At the LDA on r2SCAN+rVV10 geometries level, an unsupported 4-cation-layer slab model of the (11-20) surface of α-Ga₂O₃ (corundum, R-3c) (indexing cell: 5.0 × 5.0 × 13.4 Å, adsorbates: none) (remark: not checked against measurements) shows an energy of the crystal that it was cut from relative to the bulk β (C2/m) phase of -6.1 meV per cation.